First-principles data

| Compound | Space group | Functional | Result |
|---|---|---|---|
| YPtAu | Cmcm | r2SCAN | shortest Pt–Pt distance 2.67 Å; nearest-neighbour bond length d(Pt–Au) 2.77 Å; nearest-neighbour bond length d(Y–Pt) 2.88 Å |
| monoclinic C11H8N4 | P21/m | r2SCAN+rVV10 | nearest-neighbour bond length d(C–H) 1.08 Å; nearest-neighbour bond length d(C–N) 1.17 Å; shortest C–C distance 1.35 Å |
| monoclinic AcAg3F8 | Cm | r2SCAN | nearest-neighbour bond length d(Ag–F) 2.04 Å; nearest-neighbour bond length d(Ac–F) 2.44 Å |
| orthorhombic Cs2CrSe3 | Cmcm | r2SCAN+rVV10 | nearest-neighbour bond length d(Cr–Se) 2.33 Å; nearest-neighbour bond length d(Cs–Se) 3.57 Å |
| monoclinic Ba2Pt6SbP | C2/m | r2SCAN | nearest-neighbour bond length d(Pt–P) 2.35 Å; nearest-neighbour bond length d(Pt–Sb) 2.65 Å; nearest-neighbour bond length d(Ba–Pt) 3.18 Å |
| monoclinic Tl4SBrF | P21/m | r2SCAN+rVV10 | nearest-neighbour bond length d(Tl–F) 2.44 Å; nearest-neighbour bond length d(Tl–S) 2.79 Å; nearest-neighbour bond length d(Tl–Br) 3.16 Å |
| orthorhombic LaY2Au2Zn2Si4 | Immm | r2SCAN | nearest-neighbour bond length d(Zn–Si) 2.31 Å; nearest-neighbour bond length d(Au–Si) 2.53 Å; nearest-neighbour bond length d(La–Zn) 3.17 Å; nearest-neighbour bond length d(Y–Si) 3.17 Å |
| triclinic C15H10ClFO3S | P-1 | r2SCAN+rVV10 | nearest-neighbour bond length d(C–H) 1.08 Å; nearest-neighbour bond length d(C–F) 1.34 Å; nearest-neighbour bond length d(C–O) 1.36 Å; shortest C–C distance 1.37 Å; nearest-neighbour bond length d(O–S) 1.44 Å; nearest-neighbour bond length d(C–Cl) 1.74 Å |
| orthorhombic ZnBiP14 | Pnma | r2SCAN | shortest P–P distance 2.19 Å; nearest-neighbour bond length d(Zn–P) 2.42 Å; nearest-neighbour bond length d(Bi–P) 2.66 Å |
| HgOsCl5 | P-1 | r2SCAN+rVV10 | nearest-neighbour bond length d(Hg–Cl) 2.31 Å; nearest-neighbour bond length d(Os–Cl) 2.35 Å |
| orthorhombic CsNaNbOF5 | Pbcn | r2SCAN | nearest-neighbour bond length d(Nb–O) 1.75 Å; nearest-neighbour bond length d(Nb–F) 1.95 Å; nearest-neighbour bond length d(Na–F) 2.24 Å; nearest-neighbour bond length d(Cs–F) 2.96 Å |
| orthorhombic ZrPdAl | Cmcm | r2SCAN | nearest-neighbour bond length d(Pd–Al) 2.63 Å; nearest-neighbour bond length d(Zr–Pd) 2.84 Å |